wurtzite AlN in P63mc, Si on Al's site next to a vacancy of N, charge +1, spin 1/2, about Cs symmetry, nucleus: Si with 3 N at 1.79 to 1.80 Å, part of the defect and with the most spin by r2SCAN on HSE06 geometries → net spin on the atom (in its Voronoi cell) 0.351 electrons
3C-SiC in F-43m, #216, Co at the Si position, 3C polytype, charge -1, spin 2, about D2d symmetry, nucleus: Si with 4 C at 1.85 to 1.90 Å, 3.07 Å from the atom with the most spin, mean of 4 alike by PBEsol on HSE06 geometries (remark: not a gapped ground state in this method) → net spin on the atom (in its Voronoi cell) 0.028 electrons
HfO2 in Pca21, #29, Ta at the Hf position, charge 0, spin 1/2, about C1 symmetry, nucleus: Hf with 7 O at 2.04 to 2.23 Å, 3.5 Å from the atom with the most spin by HSE06 (remark: the electron may be partly the host's own) → net spin on the atom (in its Voronoi cell) 0.003 electrons, net d spin on the atom (in its PAW sphere) 0.002 electrons
zinc-blende SiGe in F-43m, interstitial Mn, an ordered alloy, charge 0, spin 3/2, about C3v symmetry, nucleus: Si with 4 Ge at 2.40 Å, 9.91 Å from the atom with the most spin, mean of 3 alike by HSE06 (remark: the ground state is unsure) → net spin on the atom (in its Voronoi cell) -0.002 electrons, net s spin on the atom (in its PAW sphere) -0.001 electrons